Computed values

RPBE//rev-vdW-DF2 run on dissociation of adsorbed CH3CHCH to adsorbed CH3CCH and H on Sc/Si-terminated ScSi(010) (unit cell with c < a < b) (remark: not checked against measurements; the program warned about an electronic state) finished: energy change of the surface reaction, each species adsorbed on its own = 0.58 eV
optB88-vdW//rev-vdW-DF2 run on reaction Ir(acac)(CO)* → Ir(acac)* + CO* on Ir(111), acac: acetylacetonate (remark: this method puts whole depositions too far uphill) finished: energy change of the surface reaction, each species adsorbed on its own = 0.06 eV
rev-vdW-DF2 run on RuCl4* + AlH2* → AlH2Cl* + RuCl3* on RuAl(100) (Al termination) (remark: this method puts whole depositions too far uphill; a bond is so stretched that an adsorbate may be little more than its pieces) finished: energy change of the surface reaction, each species adsorbed on its own = -0.42 eV
RPBE//r²SCAN+rVV10 run on hydroxylated m-HfO2(001) (7.6 bridging OH nm⁻²), reaction O-H* + (O)2Hf(NEtMe)2* → (O)3Hf(NEtMe)* + HNEtMe (later ligand exchange; following O-H* + Hf(NEtMe)4 → O-Hf(NEtMe)3* + HNEtMe and then O-H* + O-Hf(NEtMe)3* → (O)2Hf(NEtMe)2* + HNEtMe; the grafted Hf is bonded to three O of the surface), 1.06 nm² simulation cell (remark: not checked against measurements) finished: reaction energy to separated products at the most favourable site found = -1.15 eV
r²SCAN+rVV10 run on bare Ru(0001), reaction HfCl4 → HfCl3* + Cl* at a full inhibitor layer of 3-hexyne (bound by hexyne → C6H9* + ½ H2; 3.2 per nm²), 1.57 nm² cell (remark: not checked against measurements) finished: reaction energy to the adsorbed products, relative to the separated reactants = 0.19 eV
r²SCAN+rVV10//rev-vdW-DF2 run on dissociation of adsorbed AlF3 into adsorbed AlF2 and F on the Al/Ni-terminated NiAl(110) surface (remark: this method puts whole depositions too far uphill) finished: energy change of the surface reaction, each species adsorbed on its own = 0.81 eV
optB88-vdW//rev-vdW-DF2 run on the reaction MoCp(CO)2* → MoCp(CO)* + CO* on Mo(110) (remark: this method puts whole depositions too far uphill; close to its periodic image, so may depend on the cell's size) finished: energy change of the surface reaction, each species adsorbed on its own = 0.88 eV
r²SCAN+rVV10 run on OH-terminated amorphous SiO2 (4.1 OH nm⁻²), reaction O-[C6H15Si]* + MoCl5 → O-MoCl4* + [C6H15Si]Cl at a full inhibitor layer of (tert-butyl)(dimethylamino)dimethylsilane (bound by SiMe2(tBu)(NMe2) + H* → SiC6H15* + C2H7N; 2.1 per nm²), 1.45 nm² periodic slab model (remark: not checked against measurements; one patch of a glass that a learned potential made; the slab has a lower form) finished: reaction energy to the adsorbed products, relative to the separated reactants = 1.21 eV, reaction energy from the separated reactants to the separated products = 0.14 eV
r²SCAN+rVV10//rev-vdW-DF2 run on the reaction Pt(CH3)3(Cp)* + H* → Pt(CH3)3* + CpH* on Si-terminated PtSi(011) (axes b < a < c) (remark: this method puts whole depositions too far uphill) finished: energy change of the surface reaction, each species adsorbed on its own = -2.53 eV
rev-vdW-DF2//r²SCAN+rVV10 run on amorphous Si3N4 with surface densities of 4.3 NH2 and 4.3 NH per nm², reaction [C6H5S]* + Ru(tmm)(CO)3 → [C6H5S]Ru(tmm)(CO)2* + CO (Ru(tmm)(CO)3 = tricarbonyl(trimethylenemethane)ruthenium) at a full inhibitor layer of benzenethiol (bound by PhSH + NH2* → C6H5S* + NH3; 3.4 per nm²), 1.16 nm² periodic slab model (remark: not checked against measurements; its edge-sharing tetrahedra may be unusually reactive; one patch of a glass that a learned potential made; the slab has a lower form) finished: reaction energy to the adsorbed products, relative to the separated reactants = 2.24 eV, reaction energy from the separated reactants to the separated products = 2.25 eV
optB88-vdW//rev-vdW-DF2 run on the reaction CH3NH2* → CH3NH* + H* on Al-terminated Al3Ta(110) (remark: not checked against measurements) finished: energy change of the surface reaction, each species adsorbed on its own = -0.26 eV
optB88-vdW//rev-vdW-DF2 run on the reaction CCHC* → CHC* + C* on Rh(111) precovered with 4.0 CO per nm², 1.01 nm² cell (remark: not checked against measurements) finished: energy change of the surface reaction, each species adsorbed on its own = 0.24 eV
rev-vdW-DF2 run on reaction Mo(cyclo[CCHCHCHCHCH])(C6H6)* → Mo(C6H6)* + cyclo[CCHCHCHCHCH]* on Si-terminated tetragonal MoSi2(112) (remark: this method puts whole depositions too far uphill) finished: energy change of the surface reaction, each species adsorbed on its own = -1.55 eV
r²SCAN+rVV10 run on bare Cu(111), reaction [C8H17S]* + HfCl4 → Cl* + [C8H17S]HfCl3 at a full inhibitor layer of 1-octanethiol (bound by OctSH → C8H17S* + ½ H2; 6.1 per nm²), less one molecule per cell,, 1.48 nm² cell (remark: not checked against measurements; the separated products may be too high) finished: reaction energy from the separated reactants to the separated products = 1.39 eV
r²SCAN+rVV10 run on W(110) with 0.9 Cl per nm² on its terrace, etch step *W + *Cl → WCl(g) (the W is an adatom, and takes Cl from the terrace), 1.13 nm² cell (remark: not checked against measurements; the open-shell product is less sure) finished: net reaction energy after product desorption = 7.18 eV, reaction energy of the product desorption step = 6.82 eV, desorption energy of the gas-phase product from its most stable adsorbed configuration found = 7.13 eV
HSE06-D3(BJ)//r²SCAN+rVV10 run on wurtzite-structure (B4) CoO(0001) with 5.7 bridging OH per nm², standing in for the native oxide of cobalt, reaction [C5H7O2]* + Ru(tmm)(CO)3 → [C5H7O2]Ru(tmm)(CO)2* + CO (Ru(tmm)(CO)3 = tricarbonyl(trimethylenemethane)ruthenium) at a full inhibitor layer of acetylacetone (enol) (bound by Hacac + OH* → C5H7O2* + H2O; 2.8 per nm²), less one molecule per cell,, 1.40 nm² periodic slab model (remark: not checked against measurements; other bonds change too) finished: reaction energy to the adsorbed products, relative to the separated reactants = 1.48 eV, reaction energy from the separated reactants to the separated products = 1.68 eV
ωB97M-V//r²SCAN+rVV10 run on Si(100)-(2×1) surface with every surface dimer terminated by one Cl per atom, etch step (*Si)SiCl3 + Cl2(g) → *SiCl + SiCl4(g) (Cl2 breaking the last Si-Si back bond; once the site has reacted with 2 Cl2), in-plane supercell area: 1.18 nm2 (remark: not checked against measurements; includes the strain of a crowded layer) finished: reaction energy from the separated reactants to the separated products = -4.33 eV
rev-vdW-DF2 run on reaction SiBr* → Br* + Si* on Si-terminated C49-TiSi2(021) (axes a < c < b) (remark: not checked against measurements) finished: energy change of the surface reaction, each species adsorbed on its own = -0.23 eV
rev-vdW-DF2//r²SCAN+rVV10 run on OH-terminated amorphous Al2O3 (7.2 OH nm⁻²), reaction O-H* + MoOCl4 → O-MoOCl3* + HCl at a full inhibitor layer of acetylacetone (enol) (bound by Hacac + OH* → C5H7O2* + H2O; 3.6 per nm²), less one molecule per cell,, 1.11 nm² periodic slab model (remark: not checked against measurements; one patch of a glass that a learned potential made; the slab has a lower form) finished: reaction energy to the adsorbed products, relative to the separated reactants = -0.74 eV, reaction energy from the separated reactants to the separated products = -0.47 eV
optB88-vdW//rev-vdW-DF2 run on bond scission of adsorbed CH3OH that gives CH3* and OH* on the Si-terminated (111) surface of NiSi2 (remark: not checked against measurements) finished: energy change of the surface reaction, each species adsorbed on its own = -2.14 eV
RPBE//rev-vdW-DF2 run on reaction Al(iPr-amd)(CH3)2* → Al(iPr-amd)(CH3)* + CH3* on Al-terminated θ-CuAl2(001), iPr-amd: N,N'-diisopropylacetamidinate (remark: this method puts whole depositions too far uphill) finished: energy change of the surface reaction, each species adsorbed on its own = -0.47 eV
r²SCAN+rVV10//rev-vdW-DF2 run on the reaction CO2* → CO* + O* on N/Ti-terminated TiN(100) (remark: not checked against measurements) finished: energy change of the surface reaction, each species adsorbed on its own = 0.15 eV
rev-vdW-DF2 run on cleavage of nitrogen from surface-bound CH2N, with CH2 and N both staying adsorbed, on CoSi2(111) terminated by silicon (remark: not checked against measurements; the surface itself rearranges) finished: energy change of the surface reaction, each species adsorbed on its own = 0.74 eV
rev-vdW-DF2 run on the reaction C2H2* → CHC* + H* on Co/Si-terminated CoSi(100) (remark: not checked against measurements) finished: energy change of the surface reaction, each species adsorbed on its own = 0.60 eV